DFT results

HSE06 predicts that Ba3MgRu2O9 (P63/mmc) has a computed direct band gap of 2.68 eV.
r2SCAN+rVV10 predicts that RbPaTe<sub>3</sub> (P6<sub>3</sub>/mmc) has a minimum Pa–Te interatomic distance of 3.01 Å and a minimum Rb–Te interatomic distance of 3.99 Å.
r2SCAN gives NbCoNi<sub>4</sub> (F-43m) an atomic volume of 11.8 Å³ per atom.
r2SCAN+rVV10 gives BaCuSnP (P4/nmm) an enthalpy of formation of -0.61 eV per atom.
r2SCAN gives CaNb<sub>2</sub>O<sub>6</sub> (C2/m) an energy separation between the two highest valence bands of 0.06 eV.
r2SCAN gives MgPdPtZn (I-4m2) a G of 60.6 GPa, an elastic modulus of 160 GPa, a Poisson ratio of 0.32, a density of 11.1 g cm⁻³, a bulk modulus of 147 GPa and a universal anisotropy index A^U of 1.1.
HSE06 predicts that Ti<sub>2</sub>PbC MAX phase has a computed E<sub>g</sub> of 0.00 eV.
r2SCAN+rVV10 gives ordered SnTe<sub>0.5</sub>S<sub>0.5</sub> (R-3m) an electric field gradient V<sub>zz</sub> at Te of 8.13 ×10²¹ V/m², an EFG asymmetry (Te) of 0.00, an electric field gradient V<sub>zz</sub> at S of -2.76 ×10²¹ V/m², an EFG asymmetry (S) of 0.00, an abs(C<sub>Q</sub>) for S of 4.64 MHz and a highest pure quadrupole resonance frequency of sulfur of 2.32 MHz.
r2SCAN gives La<sub>2</sub>Ir<sub>3</sub>CuSn<sub>4</sub> (P-4m2) an atomic volume of 22.0 Å³ per atom.
r2SCAN predicts that Sr<sub>2</sub>MgAg<sub>3</sub>Ga<sub>4</sub> (P-4m2) has an electric field gradient V<sub>zz</sub> at Sr of 2.75 ×10²¹ V/m², an EFG asymmetry (Sr) of 0.19, an abs(C<sub>Q</sub>) for Sr of 20.3 MHz, a highest pure quadrupole resonance frequency of strontium of 3.37 MHz, an electric field gradient V<sub>zz</sub> at Mg of -0.49 ×10²¹ V/m² and an EFG asymmetry (Mg) of 0.00.
r2SCAN gives HoNiGa<sub>4</sub> (Cmcm) a mean atoms-in-molecules (AIM) basin volume for Ho of 16.2 Å3, a mean atoms-in-molecules (AIM) basin volume for Ni of 14.4 Å3 and a mean atoms-in-molecules (AIM) basin volume for Ga of 17.2 Å3.
r2SCAN+U shifted to the HSE06 gap gives FeTiWO6 (P42nm) a computed absorption onset relative to the band gap of 0.27 eV, an E<sub>onset</sub> (direct absorption, α = 10/μm) of 2.64 eV, an absorption coefficient at 589 nm from direct transitions of 3.7 per μm and a limiting efficiency of a 0.5-micrometre-thick solar cell based on the direct absorption spectrum of 22.8 %.
r2SCAN gives CrPdAl<sub>2</sub> (P4/mmm) a DOS at E<sub>F</sub> of 0.28 per eV per atom.
r2SCAN predicts that MgHf<sub>4</sub>Ru<sub>5</sub> (P4/mmm) has a Hf-5d N(E<sub>F</sub>) per eV per Hf atom of 0.25 and a Ru-4d N(E<sub>F</sub>) per eV per Ru atom of 0.33.
r2SCAN predicts that Hf<sub>2</sub>V<sub>3</sub>Ga (R-3m) has an average net Bader charge per Hf atom of 0.98 e, an average net Bader charge per V atom of -0.19 e and an average net Bader charge per Ga atom of -1.38 e.
r2SCAN gives AgZnIn2 (Amm2) an ε<sub>2</sub>^inter(0.5 eV) of 75, an ε<sub>2</sub>^inter(0.75 eV) of 71, an ε<sub>2</sub>^inter(1 eV) of 65, an ε<sub>2</sub>^inter(1.25 eV) of 48, an ε<sub>2</sub>^inter(1.5 eV) of 42 and an ε<sub>2</sub>^inter(2 eV) of 19.
r2SCAN+U gives Rb<sub>5</sub>Ce<sub>2</sub>Cl<sub>12</sub> (C2/m) a net magnetization of 0.019 T and a spin polarisation at the Fermi level of 100 %.
r2SCAN+U gives CrP<sub>4</sub>O<sub>12</sub> (C2/c) a mean atoms-in-molecules (AIM) basin volume for Cr of 7.1 Å3, a mean atoms-in-molecules (AIM) basin volume for P of 2.9 Å3 and a mean atoms-in-molecules (AIM) basin volume for O of 15.6 Å3.
r2SCAN+rVV10 gives C3H3CsN2O3S (P21/c) an elastic stiffness constant C<sub>11</sub> of 39.9 GPa, an elastic stiffness constant C<sub>12</sub> of 12.0 GPa, an elastic stiffness constant C<sub>13</sub> of 20.9 GPa, an elastic stiffness constant C<sub>22</sub> of 28.9 GPa, an elastic stiffness constant C<sub>23</sub> of 12.0 GPa and an elastic stiffness constant C<sub>33</sub> of 25.7 GPa.
r2SCAN predicts that YRhGa3Ge (I4mm) has an ε<sub>2</sub>^inter(3 eV) of 14 and an ε<sub>2</sub>^inter(5 eV) of 8.6.
r2SCAN+U+rVV10 gives W<sub>2</sub>NCl<sub>8</sub> (P-1) a mean atoms-in-molecules (AIM) basin volume for W of 11.4 Å3, a mean atoms-in-molecules (AIM) basin volume for N of 15.0 Å3 and a mean atoms-in-molecules (AIM) basin volume for Cl of 28.8 Å3.
r2SCAN gives 119Sn Mössbauer spectroscopy of ScNiIrSn (F-43m) a Sn isomer shift relative to CaSnO<sub>3</sub> or SnO<sub>2</sub> of 1.20 mm/s, a Sn quadrupole splitting of -0.03 mm/s, an electric field gradient V<sub>zz</sub> at Sn of 0.40 ×10²¹ V/m² and an EFG asymmetry (Sn) of 0.00.
r2SCAN+U predicts that CaCrO(AsO4) (C2/c) has an enthalpy of formation of -2.33 eV per atom.
r2SCAN gives Mg<sub>2</sub>Pd<sub>3</sub>Al<sub>2</sub> (R-3m) a spectral extent of optical hyperbolicity of 0.00 eV and an absorptive part ε<sub>2</sub> of the interband dielectric function averaged from 800 to 2500 nm of 34.
r2SCAN predicts that Sr<sub>2</sub>MgPt<sub>3</sub>Sb<sub>4</sub> (P-4m2) has an atomic volume of 24.1 Å³ per atom.
r2SCAN+rVV10 predicts that rock-salt YbTe has an elastic stiffness constant C<sub>11</sub> of 121 GPa, an elastic stiffness constant C<sub>12</sub> of 6.8 GPa and an elastic stiffness constant C<sub>44</sub> of 22.3 GPa.
r2SCAN+rVV10 predicts that RbAlSe<sub>2</sub> (Fddd) has a hole effective mass along the a axis of 0.95 m0, a hole effective mass along b of 0.98 m0 and a hole eff. mass (c direction) of 8.8 m0.
r2SCAN+rVV10 gives KHICl (Pm) a hole effective mass along b of 0.56 m0 and a valence-band hole effective mass at an angle of 2° to the reciprocal axis a* of 24 m0.
r2SCAN gives Cs<sub>2</sub>Cu(SeO<sub>4</sub>)<sub>2</sub>·4H<sub>2</sub>O (P2<sub>1</sub>/c) a net spin moment of 0.04 Bohr magnetons per atom.
r2SCAN+rVV10 predicts that PtCOCl<sub>2</sub> (P4<sub>2</sub>/m) has a Cl 3p orbital occupancy per atom of 5.3 and a chlorine 3p band centre (filled states only, valence band top at zero) of -2.98 eV.
r2SCAN with spin–orbit coupling gives Fr<sub>2</sub>TlSbI<sub>6</sub> (Fm-3m) a magnitude of the valence-band spin splitting of 0.00 meV, a k-linear spin-splitting coefficient of the valence band of 0.00 eV Å, a split-off gap in the conduction band of 0.80 eV, a SOC-induced conduction-band spin splitting of 0.00 meV and a conduction-band spin-splitting constant α of 0.00 eV Å.
r2SCAN predicts that Nb3Fe8Ni (R3m) has a Nb-4d N(E<sub>F</sub>) per eV per Nb atom of 1.37, a Fe-3d N(E<sub>F</sub>) per eV per Fe atom of 0.65 and a Ni-3d N(E<sub>F</sub>) per eV per Ni atom of 1.21.